SnGeO4 (Pmn21), +4.5% uniaxial strain along [100]
functional: PBEsol
cell length a: 3.204 Å
b-axis lattice constant: 9.086 Å
cell parameter along the c axis: 4.510 Å
ρ: 6.459 g cm⁻³
average nearest-neighbor distance: 1.941 Å
shortest center-to-vertex distance in the Ge coordination polyhedron: 1.850 Å